{"compound": "wolframite InTaO4", "space_group": "P2/c", "system": "Ca substituting for In, 1 in 4", "method": "HSE12s", "computed widest DOS gap near the Fermi level E_F [eV]": 4.822, "computed energy of the lowest unoccupied state relative to the highest occupied state [eV]": 0.542, "total spin moment per cell [Bohr magnetons]": 1, "largest on-site spin moment [Bohr magnetons]": 0.434}
{"compound": "chalcopyrite AgAlTe2", "method": "DFT-r2SCAN", "a-axis length [angstrom]": 6.374, "lattice parameter c [angstrom]": 12.10, "experiment": "a = 6.3 Å (chalcopyrite, 300 K)"}
{"compound": "Ti2Si(10-10) surface", "space_group": "P63/mmc, #194", "system": "15.2 Å thick layer", "method": "DFT-HSE06", "remark": "doubtful: it includes the strain energy of another functional's geometry", "surface energy per unit area [J/m2]": 2.58}
{"compound": "HfCo6Zn5(010) surface", "space_group": "Cmmm, #65", "system": "6.1 Å thick layer", "method": "BEEF-vdW", "D(E) averaged from about 0.2 eV below to about 0.2 eV above E_F [states/eV per atom]": 1.142, "spin polarisation in the vicinity of the Fermi level [%]": -61.47, "largest on-site spin moment [Bohr magnetons]": 0.775}
{"compound": "NaLaTl2I6", "space_group": "R3, #146", "system": "Cd on the Na site, 1 in every 4 substituted", "method": "DFT-HSE06", "remark": "doubtful: a missing or small moment may come from starting with too little spin, or none", "substitution energy [eV]": 2.80}
{"compound": "NbW2Mo4(100) surface", "space_group": "I4mm, #107", "system": "6.3 Å thick layer", "method": "DFT-HSE06", "remark": "doubtful: it includes the strain energy of another functional's geometry", "surface energy per unit area [J/m2]": 3.82}
{"compound": "MgYPd5P2", "space_group": "P4/mmm, #123", "system": "neutral Mg vacancy, 36-atom supercell", "method": "r²SCAN+rVV10", "D(E) averaged from about 0.4 eV below to about 0.4 eV above E_F [states/eV per atom]": 0.246}
{"compound": "Zr3Zn3N", "space_group": "Fd-3m, #227", "method": "rev-vdW-DF2", "D(E) averaged from about 0.4 eV below to about 0.4 eV above E_F [states/eV per atom]": 0.666}
{"compound": "NbNiGe", "space_group": "Pnma", "system": "(100) surface, 6.2 Å film", "method": "vdW-DF3-opt1", "WF [eV]": 4.91}
{"compound": "GaAs", "system": "Na on the Ga site, 1 in every 16 substituted", "method": "HISS", "computed widest DOS gap near the Fermi level E_F [eV]": 1.337, "computed energy of the lowest unoccupied state relative to the highest occupied state [eV]": 0.000, "experiment": "undoped GaAs (zincblende, F-43m): band gap 1.42 eV (298 K)"}
{"compound": "Ba2AlNbO6", "space_group": "Fm-3m, #225", "system": "Mo on the Nb site, 1 in every 4 substituted", "method": "DFT-PBEsol", "total spin moment per cell [Bohr magnetons]": 1, "largest on-site spin moment [Bohr magnetons]": 0.535}
{"compound": "Hf4NbC5", "space_group": "C2/m, #12", "system": "neutral Hf vacancy (site 2 of 2), relative to the pure elements, supercell of 30 atoms", "method": "DFT-r2SCAN", "defect formation enthalpy ΔH_f [eV]": 8.41}